{"formula": "C diffusion along the Σ3 (111)[1-10] symmetric tilt grain boundary in bcc Ta", "xc": "DFT (PBEsol)", "remark": "the same calculation in r2SCAN missed its lab check", "activation energy for diffusion along [11̄0] (including any defect formation energy) [eV]": 2.31, "activation energy for diffusion along [112̄] (including any defect formation energy) [eV]": 2.31, "activation energy difference relative to bulk diffusion, along the easiest direction [eV]": 0.70, "activation energy of the triple product sδD_gb minus that of bulk diffusion (easiest direction) [eV]": -0.15}
{"formula": "reaction MoH2Cp2* → MoH2(cyclo[CCHCHCHCH])(Cp)* + H* on Mo(321) precovered with 10.8 H per nm²", "case": "1.67 nm² cell", "xc": "harmonic transition-state theory on rev-vdW-DF2", "remark": "this method missed its lab check on clean surfaces' barriers; an adsorbate's ring lies on the surface, and has nearly left its metal; may be too fast, as any rise to the separated fragments isn't counted", "log10 of the rate constant of the forward reaction in s⁻¹ at 200 °C": 10.4, "log10 of the rate constant of the forward reaction in s⁻¹ at 300 °C": 10.8, "log10 of the rate constant of the forward reaction in s⁻¹ at 400 °C": 11.1}
{"formula": "CH₃CH(CH₃)NCCH₂* → CH₃C(CH₃)NCCH₂* + H* step on the (001) face of Al/Cu-terminated η2-CuAl, indexed with b < c < a", "xc": "rev-vdW-DF2", "remark": "not checked against measurements", "reaction energy with each species adsorbed separately [eV]": 0.75}
{"formula": "Si0.5Ge0.5(100)-(2×1), with one H on each dimer atom, then modified (added HCl: 3.3 per nm²)", "case": "recoil ejection of GeHSiCl3 from the surface, kick along the outward normal to the group GeHSiCl3 as a whole, which has 1 Ge-Ge and 1 Ge-Si bonds to the surface and whose Ge lies 3.46 Å below the highest atom, 1.22 nm² cell at 0 K", "xc": "PBEsol on r2SCAN geometries", "remark": "not checked against measurements", "single-point removal energy of neutral GeHSiCl₃ with no geometry optimization [eV]": 4.33}
{"formula": "CH₃ adsorbed on Ru-precovered (22.3 nm⁻²) Al-terminated RuAl(100)", "case": "1.07 nm² cell", "xc": "RPBE//rev-vdW-DF2", "remark": "the same calculation in rev-vdW-DF2 missed its lab check on clean surfaces; the surface itself rearranges; the layer rearranges into a lower form than its reference; the layer is metastable", "adsorption energy E_ads (negative = bound) [eV]": -2.23, "coverage-induced change in adsorption energy from the clean surface (positive if weaker) [eV]": -0.20}
{"formula": "NbC", "sg": "No. 225", "case": "vacancy-mediated Ir diffusion, on C's site, paired with a vacancy of C", "xc": "r2SCAN meta-GGA", "Bader charge on Ir in the most stable configuration [e]": -1.40, "magnetic moment of the iridium atom in the minimum-energy configuration [Bohr magnetons]": 0, "defect-induced volume change upon relaxation, lowest-energy state [Å³]": 13.9, "d_min(Ir-Nb) in the lowest-energy configuration [Å]": 2.45}
{"formula": "adsorbate-free InP(110)", "case": "reaction As4(g) → As4* (adsorption of a growth species), 1.47 nm² cell", "xc": "HSE06-D3(BJ)//r2SCAN+rVV10", "remark": "not checked against measurements", "E_ad (negative if bound) [eV]": -1.23}
{"formula": "HCl adsorbed on Si-terminated PtSi(011) (axes b < a < c) precovered with 10.1 Si per nm²", "case": "1.58 nm² cell", "xc": "optB88-vdW//rev-vdW-DF2", "remark": "the same calculation in rev-vdW-DF2 missed its lab check on clean surfaces", "adsorption energy E_ads (negative = bound) [eV]": -0.37, "coverage-induced change in adsorption energy from the clean surface (positive if weaker) [eV]": -0.09}
{"formula": "Si₃H₈* dissociating into SiH₃SiHSiH₃* and H* on Ru/Si-terminated RuSi (CsCl type) (110) precovered with 2.1 trimethylenemethane per square nanometre", "case": "0.97 nm² cell, tmm: trimethylenemethane", "xc": "optB88-vdW//rev-vdW-DF2", "remark": "the same calculation in rev-vdW-DF2 missed its lab check on clean surfaces' barriers; the barrier may be far too high, as the path may not begin at the reactant's lowest pose", "TS energy vs. gas-phase reactant [eV]": -2.14}
{"formula": "aminated (001) surface of monoclinic HfO₂ with 3.8 bridging NH₂ and 3.8 bridging OH groups per nm²", "case": "surface O atom (bonded to N and 2 Hf; accepting an H bond from O; 0.6 Å below the adsorbate-free surface's top heavy atom) beside reacted ClF3 (split into ClF (with no bond to the surface) and 2 × F (on Hf)), coverage 0.95 per nm²", "xc": "r2SCAN on r2SCAN+rVV10 geometries", "remark": "the surface is metastable, as it has a lower form; other products may be lower", "ground-state partial charge on O from Bader analysis [e]": -0.87, "QTAIM charge of O in the presence of the core hole, including the hole's charge [e]": -0.50}
{"formula": "cleavage of the Si–Si bond in the Si cluster model SiH(SiH₃)₂-SiH₃ by aqueous HF₂⁻", "case": "6 further explicit waters, etchant at 1 mol/L, associative path", "xc": "LC-ωPBE-D3(BJ)/SMD//B3LYP-D4", "remark": "this method missed its lab check", "Gibbs energy change ΔG for forming the prereaction complex from the separated reactants at 25 °C [kJ/mol]": 33.1, "Gibbs free energy of the first transition state (Si-F bond formation) relative to the separated reactants at 25 °C [kJ/mol]": 83.4, "relative Gibbs energy of intermediate 1 (adduct, 25 °C, separated reactants = 0) [kJ/mol]": 75.7, "Gibbs energy of the 2nd intermediate with respect to the infinitely separated reactants at 25 °C (bond ruptured, new group attached to the centre) [kJ/mol]": 129.2, "Gibbs free energy of TS3 (2 H transfers) relative to the separated reactants at 25 °C [kJ/mol]": 132.2, "free energy of the product complex with respect to the isolated reactants at 25 °C [kJ/mol]": -29.4}
{"formula": "AuSn", "sg": "No. 194", "case": "NiAs-type structure, in shear on (0001) along [1-100], other stresses relaxed", "xc": "RPBE", "Cauchy shear stress τ under 14% shear deformation [GPa]": 2.08, "Cauchy shear stress τ under 17.5% shear deformation [GPa]": 1.61}
{"formula": "SiHI₂ on Ni-terminated δ-Ni₂Si(100) (b < a < c setting) with 15.3 Si nm⁻² preadsorbed", "case": "1.05 nm² cell", "xc": "optB88-vdW//rev-vdW-DF2", "remark": "the same calculation in rev-vdW-DF2 missed its lab check on clean surfaces; an adsorbed state may be short-lived", "coverage-induced change in adsorption energy from the clean surface (positive if weaker) [eV]": 1.25}
{"formula": "β-phase Si₃N₄ (0001) surface with areal densities of 6.0 NH₂/nm² and 6.0 NH/nm²", "case": "band of the antisymmetric Mo-F stretch of F bonded to Mo (mixed with the torsion of NH2 bonded to Si; one mode per cell) at the reacting site after the step N-MoF5* + NH3 → N-MoF4(NH2)* + HF (earlier: MoF6 binds at N-H and loses F as HF; one surface proton had also moved), 1.5 nm² cell", "xc": "r2SCAN+rVV10", "remark": "the product may have lower forms", "mean length of the bonds involved in the stretch [Å]": 1.974, "longitudinal interatomic force constant (Cartesian IFC) of the bond [eV/Å²]": 10.4}
{"formula": "isomerization of the cyclic adsorbate cyclo[C(O)CHCHCHCHCH]* to ring-opened CHCHCHCHCHCO* on Rh(100)", "xc": "RPBE//rev-vdW-DF2", "remark": "not checked against measurements", "reaction energy with each species adsorbed separately [eV]": 0.36}
{"formula": "bixbyite Y₂O₃", "case": "Ca substituting for Y neighboring a H interstitial defect, charge -1, spin 1/2, on the Y site with 6 O at a mean 2.28 Å, about C1 symmetry, nucleus: Y with 6 O at 2.24 to 2.33 Å and 1 H at 2.32 Å, 2.32 Å from the atom with the most spin", "xc": "HSE06 hybrid DFT", "remark": "this charge is never the stable one", "net unpaired spin inside the atomic Voronoi polyhedron [electrons]": -0.005, "l = 0 projected spin population in the atom's PAW sphere [electrons]": -0.002, "site-projected net spin of p character (PAW sphere) [electrons]": -0.004, "d-projected spin magnetization within the atom's PAW sphere [electrons]": -0.005, "f-orbital spin population in the atom's PAW sphere [electrons]": 0.004}